First-principles data

r²SCAN run on Zr32C31 (Pm-3m) finished: elastic constant C11 = 463 GPa, elastic constant C12 = 104 GPa, elastic constant C44 = 162 GPa
r²SCAN run on monoclinic tricalcium tungstate (No. 12) finished: elastic constant C46 = -2.4 GPa